Simulation summary

Calculations on rhombohedral PdPt<sub>2</sub>Sb<sub>2</sub> (R-3m) (+1% [1-100] uniaxial strain) with PET-OMat-S (machine-learned potential) yield a strain energy of 0.289 meV/atom and a σ (uniaxial, tension positive) of 0.445 GPa.